First-principles data

| Compound | Space group | Case | Method | Density of states within about 0.4 eV of the Fermi energy [states/eV per atom] | Spin polarization near the Fermi level [%] | Largest on-site spin moment [μ_B] | Elastic strain energy [meV atom⁻¹] | Average in-plane normal stress (+ tensile, − compressive) [GPa] |
|---|---|---|---|---|---|---|---|---|
| orthorhombic Co5Ge6NiZr | Cmm2 | (010) in-plane biaxial strain of +1% | DFT (PBEsol) | 0.743 | 1.27 | 0.101 | 3.084 | 3.859 |